DFT results

compound; space group; system; theory; remark; result
monoclinic Ni3Se4O10Cl2; C2/m, #12; Ga-on-Se substitution (GaSe), 1 of 8 replaced; r2SCAN+rVV10; not the ground state; "total spin moment per cell 11 μ_B; largest atomic spin magnetic moment 1.664 μ_B"
monoclinic Rb2NaMnO4; P2_1/m, #11; Ru-on-Mn substitution (RuMn), 1 of 4 replaced; r²SCAN; -; "computed largest spacing between adjacent energy levels near the Fermi level 0.645 eV; computed E_LUMO − E_HOMO 0.645 eV"
MgY2GeO6; R-3; neutral Ge-on-Mg antisite, 40-atom cell, from the pure elements; SOGGA; -; formation energy E_f 5.0 eV
trigonal TaNbMo5P7; P3m1, #156; -; r2SCAN-L; -; density of states within about 0.4 eV of the Fermi energy 0.441 states/eV per atom